First-principles data

r²SCAN ΔSCF on r²SCAN+rVV10 geometries gives a surface Al atom (bonded to 5 O, and to O of the adsorbate; 0.2 Å below the adsorbate-free surface's top heavy atom; Al-O 1.78 to 2.03 Å, Al-adsorbate O 1.81 Å) beside reacted acetylacetone (enol) (split into C5H7O2 (on Al) and H (on O)) on clean α-Al$_2$O$_3$(1-102) surface (surface concentration Γ = 0.82 nm⁻²) (remark: other products may be lower) an Al 2p3/2 core-level shift with respect to the substrate line of 0.31 eV, an initial-state component of the Al 2p3/2 binding energy shift with respect to the substrate line of 0.14 eV and a final-state (screening) contribution to the Al 2p3/2 binding energy shift from the substrate line of 0.17 eV.
r²SCAN ΔSCF on r²SCAN+rVV10 geometries predicts that a surface Al atom (bonded to 3 N, and to O of the adsorbate; level with the adsorbate-free surface's top heavy atom; Al-N 1.78 to 1.92 Å, Al-adsorbate O 1.82 Å) beside intact adsorbed W(CO)6 on bare AlN(10-10) surface (surface concentration Γ = 1.08 nm⁻²) (remark: its lab check passed, but had no case like this; at best metastable, as a reacted form is lower; a bond of the surface opens) has an Al 2p3/2 core-level shift with respect to the substrate line of 0.06 eV, an initial-state component of the Al 2p3/2 binding energy shift with respect to the substrate line of -0.11 eV and a final-state (screening) contribution to the Al 2p3/2 binding energy shift from the substrate line of 0.17 eV.